We ran r2SCAN+rVV10 on a-ZrO1.769N0.154 (remark: a learned potential made the glass) and found that its density is 5.432 g/cm³, its Young's modulus is 129 GPa, its mean coordination of the cations is 6.32, its mean bond length is 2.130 Å and its formation energy is -3.45 eV/atom.

When amorphous 81Y2O3–19Al2O3 (mol%) is calculated with r2SCAN (remark: a learned potential made the glass), the static dielectric constant is 16.5.

When amorphous 71SiO2–29ZnO (mol%) is calculated with r2SCAN with HSE06's shift (remark: a learned potential made the glass), the theoretical Tauc gap is 4.76 eV and the refractive index at 633 nm is 1.547.

When amorphous Al68La32 oxide is calculated with r2SCAN (remark: a learned potential made the glass), the static dielectric constant is 14.6.

We ran r2SCAN with HSE06's shift on a-As29Si16Sb12Te43 (remark: a learned potential made the glass) and found that its refractive index at 1550 nm is 3.789.

When amorphous 67.5TiO2–17.9La2O3–14.6Nb2O5 (mol%) is calculated with r2SCAN+rVV10 (remark: a learned potential made the glass), the density is 4.872 g/cm³, the Young's modulus is 102 GPa, the mean coordination of the cations is 6.26, the mean bond length is 2.146 Å and the formation energy is -3.37 eV/atom.

When amorphous B51Si27Al22 oxynitride with 34% N is calculated with r2SCAN (remark: a learned potential made the glass), the static dielectric constant is 5.74.

When a-HfO0.898N0.735 is calculated with r2SCAN with HSE06's shift (remark: a learned potential made the glass), the theoretical Tauc gap is 3.21 eV and the refractive index at 633 nm is 2.419.

We ran r2SCAN with HSE06's shift on amorphous 80SnO2–12SiO2–8ZnO (mol%) (remark: a learned potential made the glass) and found that its refractive index at 633 nm is 1.993.

We ran r2SCAN with HSE06's shift on a-Ge41Te50Se9 (remark: a learned potential made the glass) and found that its refractive index at 1550 nm is 4.353.

We ran r2SCAN on amorphous Al79Zn21 oxide (remark: a learned potential made the glass) and found that its static dielectric constant is 9.19.

We ran r2SCAN+rVV10 on amorphous 29In2O3–38.7GeO2–32.3SnO2 (mol%) (remark: a learned potential made the glass) and found that its density is 6.178 g/cm³, its Young's modulus is 106 GPa, its mean coordination of the cations is 5.40, its mean bond length is 2.044 Å and its formation energy is -1.77 eV/atom.